First-principles data

* wurtzite aluminum nitride, neutral Al$_\text{i}$, Al-rich limit, 48-atom supercell: PET-OMat-S (machine-learned potential) formation energy 8.33 eV
* tetragonal SrCaF$_{4}$ (space group P4/mmm, No. 123), neutral V$_\text{Ca}$, pure-element reservoirs, 48-atom supercell: PW91 (remark: doubtful: it includes the strain energy of another functional's geometry) formation energy 14.14 eV
* MoN (space group P63/mmc), neutral B interstitial, 32-atom cell, N-rich: MACE-MPA-0 (machine-learned potential) formation energy 4.80 eV
* orthorhombic titanium orthosilicate (space group Cmmm, No. 65), neutral Si$_\text{Ti}$, (001) biaxial strain ε = -2% (indexed on the ordered crystal's axes), 24 atoms per cell, elemental reference states: r2SCAN (remark: doubtful: it includes the strain energy of another functional's geometry) formation energy 1.77 eV